Simulation summary

hydroxylated monoclinic HfO₂(-111) with 2.3 terminal and 2.3 bridging OH/nm², reaction O-H* + Sn(NMe2)4 → O-Sn(NMe2)3* + HNMe2 (first ligand exchange), surface supercell of 1.31 nm² by r²SCAN+rVV10 => Bader charge of the reacting H atom at the transition state 0.57 e, Bader charge of the reacting Sn atom at the transition state 2.21 e, Bader charge of the reacting N atom at the transition state -1.18 e